{"compound": "triclinic Hg2SiSe3S", "space_group": "#1", "method": "r2SCANh", "remark": "doubtful: it includes the strain energy of another functional's geometry", "energy of mixing from Hg2SiS4 and Hg2SiSe4 in the I-4 structure [meV/atom]": 1.999}